At the harmonic transition-state theory on r2SCAN+rVV10//rev-vdW-DF2 level, bond scission in adsorbed CH3CHCH yielding CH2CHCH* + H* on the Si/Ti-terminated (131) plane of the C54 polymorph of TiSi2 (Miller indices for a < b < c) (remark: the same calculation in rev-vdW-DF2 missed its lab check on barriers) shows a log10 of the forward rate coefficient in s⁻¹ at 200 °C of 10.3, a log10 of the forward rate coefficient in s⁻¹ at 300 °C of 10.8, a log10 of the forward rate coefficient in s⁻¹ at 400 °C of 11.1 and a 300 °C reverse rate constant per site at unit coverages, log10(k/s⁻¹) of 10.9.

According to r2SCAN+rVV10, the band of the wag of SiH2 bonded to Ge and Si (one mode per cell) at the reacting site after the step Si2H6(g) → Si2H5* + H* (at two bonded surface atoms (bare Ge and bare Ge)) on otherwise H-terminated Si(110) (computational cell 1.3 nm² in area) (remark: the product may have lower forms) has a band position (harmonic approximation) of 723 cm^-1 and an ω_harm (D in place of H) of 548 cm^-1.

At the r2SCAN+rVV10//rev-vdW-DF2 level, RuCl2(CO)3* + AlH3* → RuCl(CO)3* + AlH3Cl* on Ru(0001) (remark: the same calculation in rev-vdW-DF2 missed its lab check; the saddle has no imaginary mode on a rigid slab; the saddle is mainly another motion than the bond's breaking) shows an activation energy relative to the separately adsorbed reactants of 0.29 eV.

According to HSE06 on r2SCAN geometries, the extrinsic-type stacking fault on the (0001) plane of hexagonal InN (indium(III) nitride) (No. 186) has a fault-induced potential step ΔV (electron potential energy), crossing towards the cation face of -0.342 eV.

At the PBE0-D3(BJ)//ωB97X-D3(BJ) level, the gas-phase electron-impact dissociative ionization e + MoO2(NH2)2 → MoO(NH2)2⁺ + O + 2e (remark: not checked against measurements) shows a 0 K thermochemical threshold energy of 13.54 eV.

According to RPBE//rev-vdW-DF2, SiCl3CH3* → CH3* + SiCl3* on Cu(111) (remark: not checked against measurements) has a ΔE of reaction with adsorbates at infinite separation of 1.01 eV.

At the PBE0-D3(BJ)/SMD//B3LYP-D4 level, the aqueous cleavage of the Hf-O bond of Hf(OH)3-OZr(OH)3 (a cluster model of doped or mixed HfO2) by HF (3 additional explicit H₂O, etchant at 1 mol L⁻¹, path starting with binding of the new group at the metal center) (remark: this method missed its lab check; the change with temperature is unreliable; the metal has fewer neighbors than in many solids, so may react far more easily than its film; the metal may hold too few waters; ωB97M-V's barriers on metals are below measured ones; forms with a further bridge, which can be much lower, were left out) shows a log10 of the per-bond transition state theory rate in s⁻¹ at 80 °C in 1 M etchant of 4.0.

At the ωB97M-V//ωB97X-D3(BJ) level, dissociative electron capture by Co(NH2) in the gas phase to form Co⁻ and NH2 (remark: not checked against measurements; spin-contaminated) shows a 0 K thermochemical threshold energy of 1.99 eV.